DFT results

compound; system; method; remark; isotropic hyperfine parameter a for ¹⁷O [MHz]; ¹⁷O dipolar hyperfine coupling T (A∥ = a_iso + 2T) [MHz]
hafnon (HfO4Si); aluminum substitutional on silicon neighboring a titanium substitutional on hafnium (Al_Si–Ti_Hf), charge +2, spin 3/2, about C1 symmetry, nucleus: O with 1 Al at 1.79 Å and 1 Ti at 1.97 Å, 2.81 Å from the atom with the most spin; r2SCAN on HSE06 geometries; in a test radical the isotropic part was over 25% off the all-electron value; -36.1; -29.6